Calculated properties

| compound | space group | system | functional | remark | result | measured |
|---|---|---|---|---|---|---|
| PdTe5 | C2/m | - | DFT (PBEsol) | doubtful: it relaxed to a cell whose proportions differ from the given one's by over 8% | reflectance at 589 nm 80.31 %; refractive index at 589 nm 1.806; extinction coefficient at 589 nm 5.368; refractive index at 193 nm 1.716; extinction coefficient at 193 nm 1.621 | - |
| CoLiN | Pmn2₁ | +4.5% biaxial (010) strain at constant perpendicular cell length | DFT (PBEsol) | - | reflectance at 589 nm 60.24 %; refractive index at 589 nm 2.715; extinction coefficient at 589 nm 3.676; refractive index at 193 nm 1.329; extinction coefficient at 193 nm 1.581 | - |
| Nb₃Se₈Ti | P3̄m1 | in the unit cell of TiNb₃S₈ | rev-vdW-DF2 | - | reflectance at 589 nm 33.68 %; refractive index at 589 nm 2.598; extinction coefficient at 589 nm 1.650; refractive index at 193 nm 1.625; extinction coefficient at 193 nm 2.053 | - |
| Ir3Cd7 | Im-3m | - | DFT (PBEsol) | - | reflectance at 589 nm 59.82 %; refractive index at 589 nm 2.752; extinction coefficient at 589 nm 3.649; refractive index at 193 nm 1.079; extinction coefficient at 193 nm 1.497 | - |
| ordered TiCl₁.₅Br₁.₅ | Amm2 | -1.5% (010) biaxial strain | rev-vdW-DF2 | - | reflectance at 589 nm 16.91 %; refractive index at 589 nm 2.381; extinction coefficient at 589 nm 0.176; refractive index at 193 nm 1.652; extinction coefficient at 193 nm 1.228 | - |
| Se₂Y | P4₂/mnm | - | DFT (r2SCAN) | - | reflectance at 589 nm 4.070 %; refractive index at 589 nm 1.357; extinction coefficient at 589 nm 0.320; refractive index at 193 nm 1.969; extinction coefficient at 193 nm 1.163 | - |
| Mo2CuCo5 | Amm2 | - | DFT (PBEsol) | - | reflectance at 589 nm 67.13 %; refractive index at 589 nm 4.205; extinction coefficient at 589 nm 4.906; refractive index at 193 nm 1.061; extinction coefficient at 193 nm 1.995 | - |
| beta-Fe₂O₅P | I4₁/amd | - | DFT (r2SCAN) | not the ground state | reflectance at 589 nm 8.008 %; refractive index at 589 nm 1.785; extinction coefficient at 589 nm 0.071; refractive index at 193 nm 1.676; extinction coefficient at 193 nm 0.598 | - |
| PbSn₂Te₄Zn | Pmm2 | under 1.5 GPa | DFT (PBEsol) | - | reflectance at 589 nm 68.17 %; extinction coefficient at 589 nm 5.058; refractive index at 193 nm 1.236; extinction coefficient at 193 nm 2.049 | - |
| CTaTi₂ | Cmmm | in the unit cell of HfTi₂C | DFT (r2SCAN) | - | reflectance at 589 nm 51.69 %; refractive index at 589 nm 3.108; extinction coefficient at 589 nm 2.976; refractive index at 193 nm 1.575; extinction coefficient at 193 nm 2.110 | - |
| MnO₆Sr₂Ta | Fm3̄m | - | DFT (PBEsol) | doubtful | reflectance at 589 nm 17.39 %; refractive index at 589 nm 2.362; extinction coefficient at 589 nm 0.365; refractive index at 193 nm 1.720; extinction coefficient at 193 nm 1.441 | - |
| RuSiZr | P6̄2m | - | DFT (r2SCAN) | doubtful: the k-mesh, or the interpolation on it, may be too coarse | reflectance at 589 nm 54.01 %; refractive index at 589 nm 4.288; extinction coefficient at 589 nm 3.054 | - |
| K2CuAuCl6 | I4/mmm | - | hybrid DFT (HSE06) | doubtful: the result may have an error that comes from the set-up or the analysis | reflectance at 589 nm 45.52 % | - |
| CdSn2Se3 | I4/mmm | - | DFT (PBEsol) | - | reflectance at 589 nm 62.58 %; refractive index at 589 nm 3.979; extinction coefficient at 589 nm 4.213; refractive index at 193 nm 1.208; extinction coefficient at 193 nm 1.702 | - |
| Cu₆O₈Sn | Fm3̄m | under 3 GPa | DFT (PBEsol) | - | reflectance at 589 nm 26.62 %; refractive index at 589 nm 2.721; extinction coefficient at 589 nm 0.993; refractive index at 193 nm 1.390; extinction coefficient at 193 nm 1.094 | - |
| AgAuSn | F4̄3m | - | SCAN | - | reflectance at 589 nm 80.34 %; refractive index at 589 nm 0.746; extinction coefficient at 589 nm 3.484; refractive index at 193 nm 1.011; extinction coefficient at 193 nm 1.576 | - |
| B₄TaW₂ | Immm | - | EV93 | - | reflectance at 589 nm 68.44 %; refractive index at 589 nm 2.701; extinction coefficient at 589 nm 4.531; refractive index at 193 nm 2.202; extinction coefficient at 193 nm 2.219 | - |
| Cl₄Si | I4̄3m | - | DD-r2SCANH | doubtful: the result may owe much to the strain of another method's geometry | reflectance at 589 nm 3.713 %; refractive index at 589 nm 1.477; refractive index at 193 nm 1.556 | - |
| P | P4₂/mnm | - | rev-vdW-DF2 | - | reflectance at 589 nm 69.49 %; refractive index at 589 nm 3.287; extinction coefficient at 589 nm 4.971; refractive index at 193 nm 0.893; extinction coefficient at 193 nm 2.324 | P (white, I-43m): refractive index 2.093 (at 657 nm) |
| Ag₅Pd₄ | C2/m | - | DFT (PBEsol) | - | reflectance at 589 nm 60.63 %; refractive index at 589 nm 2.261; extinction coefficient at 589 nm 3.513; extinction coefficient at 193 nm 1.356 | - |
| GaGeMg₄Pt₂ | P6̄m2 | - | DFT (PBEsol) | - | reflectance at 589 nm 56.15 %; refractive index at 589 nm 2.808; extinction coefficient at 589 nm 3.334; extinction coefficient at 193 nm 1.977 | - |
| HfSe₃ | P2₁/m | -3% (001) biaxial strain | r2SCAN+D3(BJ) | doubtful: the smearing may have much effect on the result | reflectance at 589 nm 33.73 %; refractive index at 589 nm 3.340; extinction coefficient at 589 nm 1.151 | - |
| Cu₄Ga₂HfSc | P4/mmm | - | DFT (PBEsol) | - | reflectance at 589 nm 66.64 %; refractive index at 589 nm 1.806; extinction coefficient at 589 nm 3.712; refractive index at 193 nm 1.148; extinction coefficient at 193 nm 2.383 | - |
| Cr₂Nb₆Sn | Imm2 | +3% (001) biaxial strain | DFT (r2SCAN) | - | reflectance at 589 nm 59.90 %; refractive index at 589 nm 3.590; extinction coefficient at 589 nm 3.840; refractive index at 193 nm 1.049; extinction coefficient at 193 nm 2.724 | - |
| Co4N | Pm-3m | at 16 GPa | DFT (r2SCAN) | doubtful: two programs disagree under PBEsol | reflectance at 589 nm 55.96 %; extinction coefficient at 589 nm 3.230; extinction coefficient at 193 nm 1.964 | - |
| CoTi3Cu4 | P4mm | - | DFT (r2SCAN) | - | reflectance at 589 nm 61.15 %; refractive index at 589 nm 2.673; extinction coefficient at 589 nm 3.745; refractive index at 193 nm 1.026; extinction coefficient at 193 nm 1.927 | - |
| AuGeSb | F-43m | +3% uniaxial strain along [110] | DFT (PBEsol) | - | reflectance at 589 nm 67.50 %; refractive index at 589 nm 2.842; extinction coefficient at 589 nm 4.497; refractive index at 193 nm 0.782; extinction coefficient at 193 nm 2.258 | - |
| metacinnabar (HgS) | - | +3.6% strain applied along the [110] axis | AM05 | - | reflectance at 589 nm 30.80 %; refractive index at 589 nm 3.164; extinction coefficient at 589 nm 0.975; refractive index at 193 nm 2.113; extinction coefficient at 193 nm 1.171 | unstrained HgS (F-43m): refractive index 3.37 (at 589 nm, 4-coordinate polymorph) |
| CaPRh | P4₂/mmc | - | DFT (r2SCAN) | doubtful | reflectance at 589 nm 53.18 %; refractive index at 589 nm 1.103; extinction coefficient at 589 nm 2.236 | - |
| ordered SrRhGe₀.₅Si₀.₅ | P4mm | - | DFT (PBEsol) | - | reflectance at 589 nm 44.49 %; refractive index at 589 nm 2.094; extinction coefficient at 589 nm 2.348; refractive index at 193 nm 1.479; extinction coefficient at 193 nm 1.388 | - |
| MoNTa | P4/nmm | - | DFT (r2SCAN) | doubtful: two programs disagree under PBEsol | reflectance at 589 nm 48.85 %; extinction coefficient at 589 nm 2.639; extinction coefficient at 193 nm 2.784 | - |
| Au₃O₄P | P4̄3m | - | MS0 | - | reflectance at 589 nm 12.70 %; refractive index at 589 nm 1.820; extinction coefficient at 589 nm 0.622; refractive index at 193 nm 2.229; extinction coefficient at 193 nm 0.988 | - |